DFT results

With PBE0-D3(BJ) on r2SCAN+rVV10 geometries, we obtain for one N2 molecule in amorphous GeSe (at one cell's lowest site, centred 3.34 Å from the nearest atom of the undisturbed glass, closest contact N to Ge 3.35 Å) (remark: not checked against measurements; a learned potential made the glass) an incorporation energy relative to the isolated gas species (negative if bound) of -0.24 eV.